Calculated properties

Crystal	System	Functional	Remark	0 K thermochemical limit for the reaction [eV]
the gas-phase dissociative electron attachment e⁻ + SiS → Si + S⁻	-	ωB97M-V//ωB97X-D3(BJ)	not checked against measurements	4.26
gas-phase ion-pair formation e⁻ + GeMe2Br → GeMe2⁺ + Br⁻ + e⁻	-	B2GP-PLYP-D3(BJ)//ωB97X-D3(BJ)	not checked against measurements	7.17
gas-phase dissociative electron attachment e⁻ + NMe2Pr → (CH3)2NCHCH2CH3 + H⁻	parent molecule: N,N-dimethylpropylamine	PBE0-D3(BJ)//ωB97X-D3(BJ)	not checked against measurements	3.12
the gas-phase dissociative ionization e⁻ + HfCl(OMe) → HfCl + OCH3⁺ (rearranged) + 2 e⁻	-	PBE0-D3(BJ)//ωB97X-D3(BJ)	not checked against measurements; the spin-orbit correction may lower a closed shell slightly too much	12.52
the gas-phase dissociative electron attachment e⁻ + Ti(SH) → Ti + SH⁻	-	B2GP-PLYP-D3(BJ)//ωB97X-D3(BJ)	not checked against measurements; a ground state's spin is unsure	0.86
gas-phase dissociative electron attachment e⁻ + InCl2(OMe) → InCl(OMe)⁻ + Cl	-	r2SCAN-D4//ωB97X-D3(BJ)	not checked against measurements	0.77
gas-phase dissociative electron attachment e⁻ + AlCl2(OPh) → AlCl(OPh)⁻ + Cl	-	ωB97M-V//ωB97X-D3(BJ)	not checked against measurements	2.71
gas-phase dissociative electron attachment e⁻ + SiMe(NH2) → SiMe⁻ + NH2	-	r2SCAN-D4//ωB97X-D3(BJ)	not checked against measurements	3.32